Calculated properties

Crystal & Space group & Method & Result \\
\hline
orthorhombic In$_{2}$Ni$_{4}$LaCa & Pmm2, orthorhombic & DFT-r2SCAN & unscreened free-electron (Drude) plasma energy 3.69 eV; lowest bare plasma energy over all polarisations 3.54 eV; lowest volume plasmon energy E$_{p}$ 12.02 eV; plasmonic FOM (−Re ε/Im ε) at 633 nm 0.31; solar absorptance α$_{s}$ (opaque) 39 %; luminous transmittance of a 10 nm thick film 29 % \\
orthorhombic Zr$_{3}$MgN & Cmcm, orthorhombic & DFT-r2SCAN & unscreened free-electron (Drude) plasma energy 2.91 eV; lowest bare plasma energy over all polarisations 1.90 eV; lowest volume plasmon energy E$_{p}$ 14.89 eV; plasmonic FOM (−Re ε/Im ε) at 633 nm 0.11; solar absorptance α$_{s}$ (opaque) 46 %; luminous transmittance of a 10 nm thick film 27 % \\
tetragonal In$_{3}$TaTi$_{4}$ & I4/mmm, tetragonal & DFT-r2SCAN & unscreened free-electron (Drude) plasma energy 1.82 eV; lowest bare plasma energy over all polarisations 1.52 eV; lowest volume plasmon energy E$_{p}$ 14.76 eV; solar absorptance α$_{s}$ (opaque) 43 %; luminous transmittance of a 10 nm thick film 21 %; width of the hyperbolic region 0.00 eV \\
cubic CuRh$_{2}$V & Fm$\bar{3}$m, cubic & DFT-r2SCAN & unscreened free-electron (Drude) plasma energy 2.69 eV; lowest volume plasmon energy E$_{p}$ 9.11 eV; solar absorptance α$_{s}$ (opaque) 33 %; luminous transmittance of a 10 nm thick film 7 %; average imaginary part of the interband relative permittivity (800–2500 nm) 56 \\